| formula | symmetry | case | theory | remark | result | experiment |
|---|---|---|---|---|---|---|
| PtBiSe | P2_13 | Pb substitutional on Bi (Pb_{Bi}), 1-in-8 replacement | HSE | - | substitution energy -0.1 eV | - |
| Y4ZnSe3 | I4/mmm | P substitutional on Se (P_{Se}) (site 1 of 2), 1-in-12 replacement | GGA-PBEsol | - | density of states within about 0.4 eV of the Fermi level 0.528 states/eV per atom | - |
| Ba3Fe2PbO9 | P-3m1 | - | r²SCAN | - | net moment 0.5 μB per atom | - |
| Co3Pd5Ni2 | P3m1 | - | SOGGA | doubtful: it includes the strain energy of another functional's geometry | energy of formation 0.1 eV per atom | - |
| rubidium bisulfide | R3m | - | HSE | - | calculated smallest direct gap 4.184 eV | - |
| Nb3Al2C | P4_132 | - | r²SCAN | - | lattice constant a 7.095 Å | - |
| In3GaPSb3 | R3m | Se substitutional on P (Se_{P}), 1-in-4 replacement | r²SCAN | - | substitution energy -0.3 eV | - |
| MgCr2Te4 | Fd-3m | - | GGA-PBEsol | - | largest spin moment on one atom 3.089 μB | - |
| TaRu2Fe | Fm-3m | neutral Ru monovacancy (V_{Ru}), calculated in a cell of 32 atoms | GGA-PBEsol | doubtful: two programs disagree under PBEsol | density of states within about 0.4 eV of the Fermi level 0.739 states/eV per atom | - |
| MoCuAl4 | I4/mmm | neutral Mo monovacancy (V_{Mo}), calculated in a cell of 24 atoms | AM05 | - | density of states within about 0.4 eV of the Fermi level 0.359 states/eV per atom | - |
| Ba2HgAsP | Cmc2_1 | - | GGA-PBEsol | - | energy of mixing from Ba2HgAs2 and Ba2HgP2 in the Cmc21 structure -6.131 meV/atom | - |
| In2Al2BAs5 | Cm | - | PET-OMat-S+D3(BJ) (machine-learned potential) | - | transverse speed of sound in a polycrystal 2.670 km/s; elastic Debye temperature 313.3 K | - |
| Sc6Bi3TeS2 | C2/m | - | PET-MAD-S 1.6 (machine-learned potential) | - | volume 23 Å³ per atom | - |
| MgAs4 | P2_1/c | - | PET-OMat-S (machine-learned potential) | - | energy of formation -0.2 eV per atom | MgAs4 (P41212): formation enthalpy = -126 kJ/mol, or -0.261 eV/atom (298 K) |
| MoNi9Al2 | P4/mmm | - | r2SCAN+rVV10 | doubtful: the average over energy may be far from the value at the Fermi level itself, and can even change the other way | density of states within about 0.4 eV of the Fermi level 0.646 states/eV per atom | - |
| CuGa2AsSe2 | Cmc2_1 | - | LDA+U | - | calculated band gap 0.2 eV | - |
| (1 1 0)-oriented Pd4NiIn5 surface | P4/mmm | 9.1 Å thick film | HSE | doubtful: it includes the strain energy of another functional's geometry | surface energy 0.9 J/m² | - |
| (11-20)-oriented Mg4IrPtIn2 surface | P-6m2 | 4.6 Å thick film | HSE | - | work function 3.7 eV | - |
| chalcopyrite copper thiogallate | I-42d | Ti substitutional on Ga (Ti_{Ga}), doped with 6.25% titanium | HSE | - | lattice constant a 5.362 Å; lattice constant c 10.58 Å; mean distance from the doped site to its 4 nearest neighbours 2.357 Å; change in volume per atom 0.370 % | - |
| post-perovskite magnesium metasilicate | - | As substitutional on Mg (As_{Mg}), 1-in-6 replacement | r2SCAN+rVV10 | - | substitution energy 8.2 eV | - |
| (11-20)-oriented BaLaNO surface | R3m | 9.4 Å thick film | GGA-PBEsol | - | electron affinity 1.3 eV | - |
| (1 0 0)-oriented Ga5As3Sb2 surface | I-4m2 | 6.2 Å thick film | GGA-PBEsol | - | electron affinity 4.6 eV | - |
| Zr3Pt | Pm-3n | - | HSE | doubtful: it includes the strain energy of another functional's geometry | energy of formation -0.6 eV per atom | - |
| copper(II) metasilicate | Pmma | As substitutional on O (As_{O}) (2-fold site), 1-in-24 replacement | r2SCAN+rVV10 | not the ground state | substitution energy 6.1 eV | - |
| B20 CoSi | P213 | Sb substituting for Co, 6.25% Sb | HSE | - | calculated gap between filled and empty levels 0.000 eV | - |
| (11-20)-oriented CsRbO surface | R3m | 10.3 Å thick film | HSE | - | calculated band gap 1.5 eV | - |
| Sr2MgSn | Fm-3m | - | HISS | - | calculated band gap 0.0 eV | - |
| NbRh2Cu | P4/mmm | Pd substitutional on Cu (Pd_{Cu}), 1-in-8 replacement | HISS | - | density of states within about 0.4 eV of the Fermi level 0.153 states/eV per atom | - |
| (0 1 0)-oriented Ga2SSeTe surface | Cc | 10.3 Å thick film | r²SCAN | - | mean distance to the nearest neighbour 2.342 Å; distance between the film's outermost nuclei 9.204 Å; shortest distance between two atoms 2.085 Å | - |
| (11-20)-oriented platinum monoboride surface | P-3m1 | 7.7 Å thick film | MGGAC | - | density of states within about 0.2 eV of the Fermi level 0.222 states/eV per atom | - |
| iron monosilicide | - | (110) thin film, thickness: approx. 14 Å | rev-vdW-DF2 | - | work function 5.2 eV | - |
| InGaAl2N4 | Amm2 | O substitutional on N (O_{N}) (next to 2 Al and 2 Ga), 1-in-32 replacement | LDA | doubtful: it includes the strain energy of another functional's geometry | substitution energy -0.7 eV | - |